Relaxed structures from a DFT study of a neutral N atom on Si's site in clean Si(001)-2×1, strained by +3.0% in its plane

They can include metastable forms and reference structures, such as a clean host or a free molecule. Learned potentials proposed many of the starting structures, and made any amorphous part.

A slab (H32NSi223, net moment 1 μB), relaxed in r2SCAN+rVV10 with the first 64 atoms held:
256
Lattice="15.836 0 0 0 15.836 0 0 0 30" pbc="T T F"
H 1.154 1.98 6
H 2.805 1.98 6
H 5.113 1.98 6
H 6.764 1.98 6
H 9.072 1.98 6
H 10.723 1.98 6
H 13.031 1.98 6
H 14.682 1.98 6
H 1.154 5.939 6
H 2.805 5.939 6
H 5.113 5.939 6
H 6.764 5.939 6
H 9.072 5.939 6
H 10.723 5.939 6
H 13.031 5.939 6
H 14.682 5.939 6
H 1.154 9.898 6
H 2.805 9.898 6
H 5.113 9.898 6
H 6.764 9.898 6
H 9.072 9.898 6
H 10.723 9.898 6
H 13.031 9.898 6
H 14.682 9.898 6
H 1.154 13.857 6
H 2.805 13.857 6
H 5.113 13.857 6
H 6.764 13.857 6
H 9.072 13.857 6
H 10.723 13.857 6
H 13.031 13.857 6
H 14.682 13.857 6
Si 0 1.98 6.942
Si 3.959 1.98 6.942
Si 7.918 1.98 6.942
Si 11.877 1.98 6.942
Si 0 5.939 6.942
Si 3.959 5.939 6.942
Si 7.918 5.939 6.942
Si 11.877 5.939 6.942
Si 0 9.898 6.942
Si 3.959 9.898 6.942
Si 7.918 9.898 6.942
Si 11.877 9.898 6.942
Si 0 13.857 6.942
Si 3.959 13.857 6.942
Si 7.918 13.857 6.942
Si 11.877 13.857 6.942
Si 0 0 8.273
Si 3.959 0 8.273
Si 7.918 0 8.273
Si 11.877 0 8.273
Si 0 3.959 8.273
Si 3.959 3.959 8.273
Si 7.918 3.959 8.273
Si 11.877 3.959 8.273
Si 0 7.918 8.273
Si 3.959 7.918 8.273
Si 7.918 7.918 8.273
Si 11.877 7.918 8.273
Si 0 11.877 8.273
Si 3.959 11.877 8.273
Si 7.918 11.877 8.273
Si 11.877 11.877 8.273
Si 5.939 -0.001 9.604
Si 9.897 -0.001 9.597
Si 1.98 3.958 9.597
Si 5.939 3.959 9.604
Si 9.897 3.959 9.596
Si 13.856 3.958 9.604
Si 1.98 7.919 9.597
Si 5.939 7.919 9.604
Si 9.898 7.919 9.597
Si 13.856 7.92 9.604
Si 1.98 11.879 9.598
Si 5.939 11.878 9.604
Si 9.897 11.877 9.596
Si 13.855 11.881 9.606
Si 1.981 15.834 9.598
Si 13.855 15.832 9.605
Si 1.981 1.977 10.922
Si 5.941 1.978 10.933
Si 9.897 1.978 10.919
Si 13.855 1.975 10.933
Si 1.98 5.939 10.92
Si 5.94 5.939 10.933
Si 9.897 5.939 10.92
Si 13.855 5.939 10.933
Si 1.981 9.9 10.922
Si 5.941 9.899 10.934
Si 9.897 9.9 10.921
Si 13.855 9.902 10.934
Si 1.983 13.856 10.928
Si 5.942 13.856 10.938
Si 9.894 13.855 10.922
Si 13.849 13.856 10.946
Si 0.006 1.973 12.252
Si 3.956 1.977 12.254
Si 7.928 1.978 12.256
Si 11.867 1.976 12.253
Si 0.007 5.939 12.252
Si 3.953 5.939 12.253
Si 7.927 5.939 12.254
Si 11.867 5.939 12.255
Si 0.007 9.903 12.253
Si 3.955 9.901 12.255
Si 7.927 9.899 12.257
Si 11.868 9.902 12.255
Si 0.008 13.857 12.26
Si 3.958 13.856 12.263
Si 7.928 13.855 12.263
Si 11.854 13.855 12.269
Si 0.01 -0.001 13.589
Si 3.959 0.003 13.59
Si 7.932 0.001 13.59
Si 11.849 0.004 13.594
Si 0.01 3.954 13.572
Si 3.953 3.958 13.578
Si 7.932 3.958 13.581
Si 11.867 3.955 13.578
Si 0.004 7.922 13.574
Si 3.948 7.92 13.578
Si 7.928 7.919 13.582
Si 11.862 7.923 13.579
Si 0.014 11.879 13.589
Si 3.959 11.875 13.592
Si 7.932 11.875 13.593
Si 11.856 11.872 13.599
Si 1.988 0.001 14.936
Si 5.951 0.005 14.899
Si 1.978 3.952 14.919
Si 5.943 3.959 14.884
Si 9.902 3.957 14.932
Si 13.858 3.954 14.877
Si 1.973 7.925 14.92
Si 5.938 7.918 14.882
Si 9.897 7.92 14.935
Si 13.85 7.921 14.879
Si 1.989 11.881 14.939
Si 5.95 11.873 14.905
Si 13.856 11.88 14.888
Si 13.844 15.83 14.882
Si 9.884 0.013 14.965
Si 9.887 11.862 14.966
Si 5.951 1.99 16.216
Si 13.845 1.972 16.19
Si 1.963 5.938 16.236
Si 5.937 5.94 16.195
Si 13.853 5.937 16.187
Si 5.942 9.884 16.218
Si 13.846 9.9 16.198
Si 5.955 13.859 16.216
Si 13.863 13.858 16.21
Si 1.988 1.982 16.271
Si 9.876 2.007 16.31
Si 9.909 5.937 16.258
Si 1.98 9.896 16.269
Si 9.872 9.871 16.315
Si 2.002 13.861 16.28
Si 9.904 13.855 16.288
Si 15.792 1.958 17.535
Si 3.969 5.941 17.521
Si 7.897 5.938 17.539
Si 15.794 5.938 17.54
Si 15.792 9.91 17.548
Si 4.012 1.982 17.567
Si 7.855 2.037 17.636
Si 11.913 1.984 17.569
Si 11.919 5.933 17.558
Si 7.847 9.842 17.637
Si 3.998 9.899 17.566
Si 11.911 9.891 17.574
Si 4.021 13.867 17.585
Si 7.895 13.855 17.583
Si 11.925 13.852 17.581
Si 15.817 13.866 17.56
Si 15.75 3.935 18.834
Si 4.049 0.018 18.914
Si 7.905 0.016 18.897
Si 11.959 0.006 18.896
Si 15.833 0.002 18.896
Si 3.986 3.981 18.86
Si 11.906 3.964 18.898
Si 3.984 7.9 18.862
Si 11.924 7.906 18.89
Si 15.78 7.927 18.857
Si 4.019 11.875 18.894
Si 7.869 11.859 18.906
Si 11.925 11.865 18.91
Si 15.8 11.889 18.878
Si 7.81 4.066 18.98
Si 7.828 7.813 18.973
Si 1.935 3.923 20.02
Si 2.023 0.009 20.142
Si 9.939 0.011 20.113
Si 9.883 3.982 20.142
Si 1.96 7.938 20.077
Si 9.91 7.883 20.133
Si 1.985 11.895 20.099
Si 9.892 11.859 20.134
Si 13.907 0 20.321
Si 6.003 0.075 20.335
Si 13.854 3.946 20.306
Si 13.873 7.914 20.306
Si 5.947 11.822 20.333
Si 13.878 11.885 20.322
Si 5.805 4.305 20.4
Si 5.825 7.588 20.374
Si 1.958 5.901 21.244
N 5.449 5.959 21.189
Si 2.051 2.021 21.393
Si 9.937 1.988 21.405
Si 2.034 9.924 21.369
Si 9.916 9.859 21.417
Si 2.03 13.847 21.406
Si 9.921 13.86 21.394
Si 9.995 5.945 21.462
Si 13.897 1.979 21.691
Si 6.008 2.14 21.692
Si 13.915 5.927 21.661
Si 5.973 9.742 21.659
Si 13.925 9.893 21.672
Si 5.977 13.869 21.689
Si 13.871 13.863 21.701
Si 4.049 6.003 22.346
Si 0.168 5.903 22.82
Si 3.913 9.796 22.837
Si 3.95 1.857 22.873
Si 11.809 1.867 22.89
Si 0.174 2.031 22.883
Si 8.102 2.094 22.932
Si 11.888 5.931 22.922
Si 0.186 9.916 22.878
Si 8.044 9.927 22.901
Si 11.843 9.895 22.87
Si 0.142 13.826 22.881
Si 8.062 13.766 22.897
Si 3.897 13.96 22.893
Si 11.774 13.963 22.905
Si 8.308 5.745 23.102
Si 3.309 4.01 23.337
Si 1.226 7.874 23.389
Si 1.115 0.009 23.544
Si 3.148 11.864 23.575
Si 10.881 11.904 23.581
Si 8.948 15.834 23.572
Si 10.953 3.907 23.658
Si 8.818 7.896 23.763
Si 1.026 4.008 23.879
Si 3.496 7.749 23.959
Si 11.157 7.928 23.966
Si 0.892 11.873 23.97
Si 11.172 0.005 24.249
Si 8.651 11.854 24.211
Si 3.325 0.008 24.257
Si 8.757 3.858 24.449

A slab (H32NSi223, net moment 1 μB), relaxed in r2SCAN+rVV10 with the first 64 atoms held:
256
Lattice="15.836 0 0 0 15.836 0 0 0 30" pbc="T T F"
H 1.154 1.98 6
H 2.805 1.98 6
H 5.113 1.98 6
H 6.764 1.98 6
H 9.072 1.98 6
H 10.723 1.98 6
H 13.031 1.98 6
H 14.682 1.98 6
H 1.154 5.939 6
H 2.805 5.939 6
H 5.113 5.939 6
H 6.764 5.939 6
H 9.072 5.939 6
H 10.723 5.939 6
H 13.031 5.939 6
H 14.682 5.939 6
H 1.154 9.898 6
H 2.805 9.898 6
H 5.113 9.898 6
H 6.764 9.898 6
H 9.072 9.898 6
H 10.723 9.898 6
H 13.031 9.898 6
H 14.682 9.898 6
H 1.154 13.857 6
H 2.805 13.857 6
H 5.113 13.857 6
H 6.764 13.857 6
H 9.072 13.857 6
H 10.723 13.857 6
H 13.031 13.857 6
H 14.682 13.857 6
Si 0 1.98 6.942
Si 3.959 1.98 6.942
Si 7.918 1.98 6.942
Si 11.877 1.98 6.942
Si 0 5.939 6.942
Si 3.959 5.939 6.942
Si 7.918 5.939 6.942
Si 11.877 5.939 6.942
Si 0 9.898 6.942
Si 3.959 9.898 6.942
Si 7.918 9.898 6.942
Si 11.877 9.898 6.942
Si 0 13.857 6.942
Si 3.959 13.857 6.942
Si 7.918 13.857 6.942
Si 11.877 13.857 6.942
Si 0 0 8.273
Si 3.959 0 8.273
Si 7.918 0 8.273
Si 11.877 0 8.273
Si 0 3.959 8.273
Si 3.959 3.959 8.273
Si 7.918 3.959 8.273
Si 11.877 3.959 8.273
Si 0 7.918 8.273
Si 3.959 7.918 8.273
Si 7.918 7.918 8.273
Si 11.877 7.918 8.273
Si 0 11.877 8.273
Si 3.959 11.877 8.273
Si 7.918 11.877 8.273
Si 11.877 11.877 8.273
Si 1.98 -0.001 9.596
Si 5.937 -0.001 9.604
Si 1.98 3.958 9.596
Si 5.938 3.958 9.604
Si 9.897 3.958 9.597
Si 13.857 3.957 9.604
Si 1.979 7.919 9.596
Si 5.938 7.919 9.604
Si 9.897 7.919 9.597
Si 13.857 7.92 9.605
Si 1.98 11.878 9.596
Si 5.938 11.878 9.604
Si 9.897 11.879 9.598
Si 13.858 11.881 9.606
Si 9.897 15.834 9.598
Si 13.858 15.832 9.605
Si 1.98 1.978 10.919
Si 5.935 1.978 10.934
Si 9.896 1.977 10.922
Si 13.859 1.975 10.933
Si 1.98 5.939 10.919
Si 5.937 5.939 10.933
Si 9.897 5.938 10.92
Si 13.859 5.938 10.933
Si 1.98 9.9 10.92
Si 5.936 9.899 10.934
Si 9.896 9.9 10.922
Si 13.858 9.902 10.934
Si 1.983 13.855 10.922
Si 5.935 13.856 10.938
Si 9.895 13.857 10.928
Si 13.864 13.857 10.946
Si 0.011 1.976 12.254
Si 3.948 1.978 12.256
Si 7.921 1.977 12.254
Si 11.871 1.974 12.252
Si 0.011 5.938 12.255
Si 3.949 5.939 12.254
Si 7.924 5.938 12.253
Si 11.871 5.939 12.252
Si 0.01 9.901 12.255
Si 3.949 9.9 12.257
Si 7.922 9.9 12.255
Si 11.871 9.903 12.253
Si 0.023 13.855 12.269
Si 3.948 13.856 12.263
Si 7.919 13.856 12.263
Si 11.87 13.858 12.26
Si 0.029 0.004 13.594
Si 3.945 0.002 13.591
Si 7.918 0.002 13.59
Si 11.867 0 13.59
Si 0.011 3.954 13.579
Si 3.941 3.959 13.58
Si 7.923 3.957 13.579
Si 11.868 3.954 13.572
Si 0.017 7.922 13.578
Si 3.948 7.92 13.582
Si 7.929 7.919 13.578
Si 11.874 7.923 13.574
Si 0.023 11.871 13.599
Si 3.943 11.876 13.592
Si 7.917 11.875 13.591
Si 11.864 11.879 13.588
Si 5.926 0.005 14.9
Si 9.889 0.001 14.937
Si 1.975 3.957 14.937
Si 5.929 3.959 14.88
Si 9.898 3.952 14.918
Si 13.856 3.954 14.877
Si 1.98 7.92 14.937
Si 5.939 7.918 14.881
Si 9.904 7.924 14.919
Si 13.865 7.921 14.877
Si 5.926 11.873 14.901
Si 9.888 11.881 14.938
Si 13.859 11.881 14.887
Si 13.871 15.83 14.881
Si 1.994 0.013 14.968
Si 1.991 11.862 14.967
Si 5.922 1.991 16.214
Si 13.869 1.972 16.19
Si 5.935 5.938 16.191
Si 9.913 5.938 16.236
Si 13.863 5.937 16.186
Si 5.932 9.886 16.215
Si 13.872 9.899 16.195
Si 5.921 13.858 16.215
Si 13.855 13.859 16.209
Si 2 2.006 16.317
Si 9.888 1.983 16.272
Si 1.967 5.939 16.263
Si 2.006 9.871 16.317
Si 9.898 9.897 16.268
Si 1.973 13.855 16.291
Si 9.877 13.861 16.279
Si 11.922 1.957 17.535
Si 3.98 5.939 17.543
Si 7.902 5.937 17.514
Si 11.922 5.936 17.537
Si 11.926 9.909 17.542
Si 4.023 2.035 17.641
Si 7.861 1.985 17.565
Si 15.798 1.983 17.576
Si 15.792 5.937 17.564
Si 4.031 9.842 17.639
Si 7.878 9.902 17.56
Si 15.803 9.893 17.577
Si 3.983 13.854 17.586
Si 7.856 13.864 17.582
Si 11.9 13.865 17.556
Si 15.789 13.851 17.585
Si 11.968 3.935 18.832
Si 7.878 7.898 18.847
Si 3.974 0.013 18.904
Si 7.818 0.02 18.905
Si 11.884 0.001 18.895
Si 15.752 0.002 18.903
Si 7.888 3.983 18.861
Si 15.806 3.966 18.901
Si 11.938 7.926 18.851
Si 15.784 7.911 18.898
Si 4.009 11.858 18.908
Si 7.86 11.874 18.895
Si 11.929 11.887 18.871
Si 15.789 11.865 18.917
Si 4.068 4.068 18.983
Si 4.048 7.815 18.98
Si 9.945 3.927 20.012
Si 9.905 7.939 20.04
Si 1.938 0.009 20.117
Si 9.845 0.003 20.118
Si 1.994 3.982 20.143
Si 1.964 7.884 20.137
Si 1.988 11.858 20.139
Si 9.908 11.89 20.082
Si 5.877 0.07 20.344
Si 13.859 3.949 20.312
Si 13.835 7.924 20.318
Si 5.932 11.819 20.336
Si 13.839 11.884 20.332
Si 13.804 15.827 20.333
Si 6.072 4.309 20.405
Si 6.054 7.591 20.382
Si 9.921 5.912 21.236
N 6.438 5.962 21.194
Si 9.86 9.905 21.349
Si 1.941 1.988 21.406
Si 9.833 2.013 21.384
Si 1.961 9.858 21.425
Si 1.959 13.858 21.4
Si 9.868 13.851 21.395
Si 1.878 5.944 21.462
Si 13.818 1.977 21.692
Si 5.871 2.141 21.699
Si 13.795 5.932 21.667
Si 5.916 9.749 21.673
Si 13.767 9.9 21.698
Si 5.912 13.858 21.702
Si 13.822 13.855 21.723
Si 7.839 6.003 22.352
Si 11.703 5.933 22.824
Si 7.989 9.814 22.839
Si 0.071 1.868 22.891
Si 7.934 1.859 22.87
Si 11.707 2.014 22.885
Si 3.775 2.097 22.935
Si 15.824 5.936 22.926
Si 0.027 9.898 22.875
Si 3.836 9.926 22.909
Si 11.662 9.997 22.914
Si 3.819 13.762 22.903
Si 11.712 13.754 22.917
Si 8.003 13.932 22.899
Si 0.099 13.957 22.906
Si 3.565 5.747 23.1
Si 8.535 4.014 23.425
Si 10.683 7.921 23.461
Si 0.998 11.902 23.589
Si 8.87 11.861 23.596
Si 2.934 15.832 23.575
Si 10.803 15.812 23.588
Si 0.921 3.91 23.665
Si 3.058 7.898 23.775
Si 10.862 4.011 23.881
Si 8.4 7.766 23.961
Si 0.719 7.933 23.972
Si 0.709 0.002 24.243
Si 3.229 11.853 24.221
Si 8.572 15.834 24.24
Si 11.093 11.875 24.279
Si 3.117 3.861 24.453

A slab (H32NSi223, net moment 1 μB), relaxed in r2SCAN+rVV10 with the first 64 atoms held:
256
Lattice="15.836 0 0 0 15.836 0 0 0 30" pbc="T T F"
H 1.154 1.98 6
H 2.805 1.98 6
H 5.113 1.98 6
H 6.764 1.98 6
H 9.072 1.98 6
H 10.723 1.98 6
H 13.031 1.98 6
H 14.682 1.98 6
H 1.154 5.939 6
H 2.805 5.939 6
H 5.113 5.939 6
H 6.764 5.939 6
H 9.072 5.939 6
H 10.723 5.939 6
H 13.031 5.939 6
H 14.682 5.939 6
H 1.154 9.898 6
H 2.805 9.898 6
H 5.113 9.898 6
H 6.764 9.898 6
H 9.072 9.898 6
H 10.723 9.898 6
H 13.031 9.898 6
H 14.682 9.898 6
H 1.154 13.857 6
H 2.805 13.857 6
H 5.113 13.857 6
H 6.764 13.857 6
H 9.072 13.857 6
H 10.723 13.857 6
H 13.031 13.857 6
H 14.682 13.857 6
Si 0 1.98 6.942
Si 3.959 1.98 6.942
Si 7.918 1.98 6.942
Si 11.877 1.98 6.942
Si 0 5.939 6.942
Si 3.959 5.939 6.942
Si 7.918 5.939 6.942
Si 11.877 5.939 6.942
Si 0 9.898 6.942
Si 3.959 9.898 6.942
Si 7.918 9.898 6.942
Si 11.877 9.898 6.942
Si 0 13.857 6.942
Si 3.959 13.857 6.942
Si 7.918 13.857 6.942
Si 11.877 13.857 6.942
Si 0 0 8.273
Si 3.959 0 8.273
Si 7.918 0 8.273
Si 11.877 0 8.273
Si 0 3.959 8.273
Si 3.959 3.959 8.273
Si 7.918 3.959 8.273
Si 11.877 3.959 8.273
Si 0 7.918 8.273
Si 3.959 7.918 8.273
Si 7.918 7.918 8.273
Si 11.877 7.918 8.273
Si 0 11.877 8.273
Si 3.959 11.877 8.273
Si 7.918 11.877 8.273
Si 11.877 11.877 8.273
Si 1.98 -0.001 9.596
Si 5.937 -0.001 9.605
Si 1.98 3.959 9.596
Si 5.938 3.959 9.604
Si 9.897 3.958 9.597
Si 13.857 3.958 9.605
Si 1.979 7.919 9.596
Si 5.938 7.919 9.604
Si 9.897 7.919 9.597
Si 13.857 7.92 9.605
Si 1.98 11.877 9.595
Si 5.938 11.878 9.604
Si 9.897 11.878 9.597
Si 13.858 11.881 9.606
Si 9.897 15.834 9.598
Si 13.858 15.833 9.606
Si 1.98 1.978 10.919
Si 5.935 1.978 10.934
Si 9.896 1.977 10.922
Si 13.858 1.975 10.934
Si 1.98 5.938 10.919
Si 5.937 5.939 10.934
Si 9.897 5.939 10.92
Si 13.859 5.939 10.934
Si 1.98 9.899 10.92
Si 5.936 9.899 10.934
Si 9.896 9.9 10.922
Si 13.858 9.902 10.934
Si 1.983 13.856 10.921
Si 5.935 13.856 10.938
Si 9.894 13.856 10.927
Si 13.864 13.857 10.946
Si 0.011 1.976 12.254
Si 3.948 1.978 12.257
Si 7.922 1.977 12.254
Si 11.87 1.974 12.252
Si 0.011 5.938 12.255
Si 3.949 5.939 12.255
Si 7.924 5.939 12.253
Si 11.87 5.939 12.252
Si 0.011 9.901 12.255
Si 3.948 9.899 12.257
Si 7.923 9.9 12.254
Si 11.87 9.903 12.253
Si 0.024 13.855 12.269
Si 3.948 13.856 12.262
Si 7.919 13.856 12.263
Si 11.869 13.856 12.259
Si 0.029 0.004 13.593
Si 3.944 0.001 13.59
Si 7.919 0.001 13.589
Si 11.864 -0.001 13.588
Si 0.011 3.955 13.58
Si 3.942 3.959 13.581
Si 7.924 3.958 13.578
Si 11.868 3.955 13.574
Si 0.017 7.921 13.578
Si 3.947 7.92 13.582
Si 7.929 7.921 13.578
Si 11.873 7.923 13.574
Si 0.024 11.871 13.597
Si 3.942 11.876 13.591
Si 7.917 11.874 13.591
Si 11.864 11.879 13.589
Si 5.928 0.002 14.897
Si 9.888 0 14.939
Si 1.975 3.958 14.938
Si 5.932 3.959 14.88
Si 9.899 3.954 14.92
Si 13.857 3.955 14.879
Si 1.981 7.92 14.938
Si 5.939 7.919 14.881
Si 9.904 7.926 14.921
Si 13.864 7.921 14.876
Si 5.924 11.872 14.9
Si 9.887 11.881 14.939
Si 13.862 11.88 14.885
Si 13.866 15.829 14.876
Si 1.994 0.012 14.968
Si 1.99 11.862 14.969
Si 5.926 1.989 16.209
Si 13.865 1.968 16.186
Si 5.938 5.939 16.19
Si 9.913 5.94 16.238
Si 13.864 5.94 16.189
Si 5.93 9.887 16.216
Si 13.874 9.899 16.193
Si 5.919 13.856 16.213
Si 13.854 13.859 16.203
Si 2.001 2.005 16.316
Si 9.889 1.984 16.272
Si 1.969 5.939 16.265
Si 2.005 9.871 16.32
Si 9.898 9.899 16.271
Si 1.971 13.855 16.293
Si 9.874 13.859 16.284
Si 11.922 1.959 17.537
Si 3.985 5.94 17.542
Si 7.903 5.939 17.517
Si 11.922 5.94 17.541
Si 11.93 9.911 17.541
Si 4.029 2.035 17.634
Si 7.861 1.987 17.564
Si 15.792 1.977 17.569
Si 15.793 5.941 17.567
Si 4.03 9.842 17.643
Si 7.875 9.902 17.561
Si 15.802 9.892 17.58
Si 3.984 13.853 17.585
Si 7.849 13.861 17.586
Si 11.904 13.861 17.553
Si 15.783 13.853 17.583
Si 11.963 3.939 18.836
Si 7.879 7.903 18.85
Si 3.978 0.016 18.9
Si 7.818 0.019 18.902
Si 15.75 0.002 18.905
Si 7.89 3.983 18.862
Si 15.8 3.958 18.888
Si 11.944 7.933 18.852
Si 15.79 7.913 18.91
Si 4 11.86 18.91
Si 7.854 11.87 18.905
Si 11.934 11.887 18.873
Si 15.782 11.869 18.911
Si 11.887 15.831 18.888
Si 4.079 4.063 18.975
Si 4.049 7.812 18.984
Si 9.941 3.921 20.02
Si 9.909 7.952 20.036
Si 1.943 0.011 20.116
Si 1.996 3.972 20.108
Si 1.975 11.851 20.132
Si 9.911 11.885 20.08
Si 9.849 15.819 20.106
Si 1.972 7.88 20.154
Si 5.879 0.081 20.343
Si 13.858 3.954 20.309
Si 13.836 7.93 20.327
Si 5.917 11.812 20.344
Si 13.84 11.884 20.34
Si 13.8 15.828 20.336
Si 6.077 4.314 20.412
Si 6.057 7.589 20.385
Si 9.917 5.921 21.228
N 6.44 5.966 21.202
Si 1.949 1.994 21.394
Si 9.827 1.988 21.369
Si 1.882 5.908 21.437
Si 1.94 9.872 21.436
Si 9.86 9.906 21.354
Si 9.871 13.843 21.391
Si 1.938 13.851 21.391
Si 13.809 1.985 21.69
Si 5.875 2.148 21.714
Si 13.801 5.935 21.674
Si 5.905 9.738 21.689
Si 13.769 9.902 21.716
Si 5.923 13.864 21.692
Si 13.818 13.859 21.73
Si 7.846 6.02 22.356
Si 11.695 5.944 22.803
Si 7.985 9.823 22.847
Si 0.072 1.897 22.878
Si 7.95 1.853 22.871
Si 11.69 2.018 22.872
Si 0.005 5.957 22.926
Si 3.81 9.82 22.923
Si 0.031 9.899 22.891
Si 11.661 10.017 22.931
Si 11.71 13.744 22.928
Si 3.826 13.836 22.874
Si 8.008 13.928 22.9
Si 0.101 13.954 22.903
Si 3.767 2.132 22.953
Si 3.455 5.749 23.166
Si 8.557 4.018 23.411
Si 10.676 7.945 23.45
Si 2.896 0.045 23.581
Si 8.882 11.864 23.603
Si 10.789 15.798 23.577
Si 0.935 3.929 23.699
Si 10.834 4.021 23.811
Si 0.796 11.905 23.833
Si 3.091 11.849 23.902
Si 8.403 7.778 23.955
Si 0.714 7.938 23.985
Si 3.011 7.878 24.019
Si 0.678 0.022 24.223
Si 8.57 15.826 24.241
Si 11.105 11.881 24.323
Si 3.112 3.855 24.517
